First-principles data

| Compound | Space group | Theory | ΔHf [eV per atom] |
|---|---|---|---|
| ordered Cd0.8Mg0.2S | I-4m2, no. 119 | DFT (PBEsol) | -0.8 |
| Al2Se2S | Cm | rVV10 | -0.9 |